Computed values

Formula, Symmetry, Method, Volume [Å³/atom]
ScHfIr₂, Fm-3m, AM05+SOC, 16.6